First-principles data

NiTiO3 (R3c), N substituting for O, 1 in 24 by PBEsol (remark: not the ground state) => net spin moment of the cell 15 μB, largest spin moment on one atom 1.506 μB
monoclinic Gd3 O3 Sb1 (C2/m), point defect Ba_Gd (site 2 of 3), 8.33% Ba-doped by HSE06 (remark: not the ground state; doubtful: the k-mesh, or the interpolation on it, may be too coarse) => net spin moment of the cell 76 μB
NaCl-type CdS, point defect C_S, 1 in every 16 substituted by BLYP (remark: doubtful: the moment doesn't fit the electron count, so bands are partly filled on this k-mesh) => net spin moment of the cell 1.233 μB, largest spin moment on one atom 0.350 μB
Ga8P5As3 (R3m), neutral Ga-on-P antisite (site 2 of 5), 48-atom cell by LDA (remark: doubtful: the moment doesn't fit the electron count, so bands are partly filled on this k-mesh) => net spin moment of the cell 0.796 μB, largest spin moment on one atom 0.087 μB
orthorhombic Li1 O3 Ta1 (Cmcm), point defect Sn_Ta, 1 in every 6 substituted by PBEsol => net spin moment of the cell 1 μB, largest spin moment on one atom 0.499 μB
MgCd5S2Se4 (R3), In substituting for Cd (next to 1 S and 3 Se), 1 in 10 by PBEsol (remark: doubtful: the moment doesn't fit the electron count, so bands are partly filled on this k-mesh) => net spin moment of the cell 0.629 μB, largest spin moment on one atom 0.112 μB
orthorhombic ordered In0.5Ga0.5As (C222), point defect In_As^{0} (site 2 of 2), 24-atom supercell by PBEsol (remark: doubtful) => net spin moment of the cell 0.193 μB, largest spin moment on one atom 0.022 μB
triclinic Br2 Cs1 F1 Sn1 (P-1), point defect Br_i^{0}, 30-atom supercell by LDA => net spin moment of the cell 1 μB, largest spin moment on one atom 0.366 μB